Q: What does DFT-r2SCAN give for Os2 S1 Sb2 Te1 [P-1]?
A: The mean electron effective mass is 0.51 m_e.

Task: estimate the r²SCAN+rVV10 result for a neutral vacant Sb site (site 2 of 4) in Bi2 Sb4 Se3 Te6 [P3m1] (45-atom supercell, elemental reference states).
Answer: formation energy 1.8 eV

Q: What does DFT-r2SCAN give for a neutral Pd vacancy in Pd2AuZn6 [P-62m] (27-atom cell)?
A: The density of states within about 0.4 eV of the Fermi level is 0.313 states/eV per atom.

Q: What does DFT-PBEsol give for the (11-20) surface plane of Ir1 Sr2 Zn1 [R3m] (19.5 Å thick layer)?
A: The theoretical band gap is 0.0 eV.

Task: estimate the DFT-r2SCAN result for a neutral Hf-on-Cr antisite defect in C5 Cr1 Hf1 Ti3 [R3m] (40 atoms/cell).
Answer: mean outward shift of the defect site's first shell of neighbours 0.102 Å and largest shift of a host atom 0.143 Å

Q: What does DFT-PBEsol give for Mn incorporated on the Fe sublattice in Fe4 Ta1 V1 [F-43m] (substituted fraction x = 1/16) (remark: doubtful)?
A: The lattice constant a is 6.574 Å, the mean distance from the doped site to its 6 nearest neighbours is 2.314 Å and the change in volume per atom is -0.064 %.

Q: What does DFT-PBEsol give for a neutral Ga vacancy (site 4 of 7) in Ga7PAs6 [Cm] (42-atom cell, from the pure elements) (remark: doubtful)?
A: The formation energy is 3.0 eV.

Task: estimate the PET-OMat-S+D3(BJ) (machine-learned potential) result for the (11-20) surface plane of Al1 In1 Sb2 [R3m] (9.0 Å thick layer).
Answer: surface energy 0.6 J/m2

Task: estimate the PET-OMAD-S (machine-learned potential) result for LuSc3CS3 [Amm2].
Answer: transverse speed of sound in a polycrystal 3.611 km/s and elastic Debye temperature 468.5 K

Q: What does DFT-r2SCAN give for the (11-20) surface plane of As1 Au1 Sr1 [P-6m2] (4.4 Å thick layer)?
A: The electron affinity is 2.9 eV.

Task: estimate the DFT-r2SCAN result for Zn incorporated on the Ag sublattice in Ag2 Ga1 Ge1 Sr1 [I4mm] (substituted fraction x = 1/10).
Answer: lattice constant a 4.503 Å, lattice constant c 10.57 Å, mean distance from the doped site to its 4 nearest neighbours 2.596 Å and change in volume per atom -0.654 %

Task: estimate the r²SCAN-L result for a neutral Te-on-S antisite defect in a sheet of Ga3 In3 S1 Te5 (60-atom supercell, elemental reference states) (remark: doubtful: it includes the strain energy of another functional's geometry).
Answer: formation energy 0.3 eV

Q: What does DFT (LDA) give for a neutral vacant O site (2-fold site) in Al2 Bi2 O7 Sr1 [R32] (48 atoms/cell)?
A: The theoretical gap between filled and empty levels is 1.701 eV.

Task: estimate the DFT-r2SCAN result for the (10-10) surface plane of Al3 Hf2 Ti1 [P6_3/mmc] (13.9 Å thick layer).
Answer: work function 4.0 eV

Task: estimate the DFT-HSE06 result for N incorporated on the O sublattice (site 2 of 4) in Al1 O6 Sc3 [Cmc2_1] (substituted fraction x = 1/24).
Answer: theoretical widest gap near the Fermi level 2.738 eV, theoretical gap between filled and empty levels 2.735 eV, net spin moment of the cell 1 μB and largest spin moment on one atom 0.516 μB

Task: estimate the HISS result for the (001) surface plane of Ni1 Si2 Zr1 [Cmcm] (3.8 Å thick layer).
Answer: work function 4.8 eV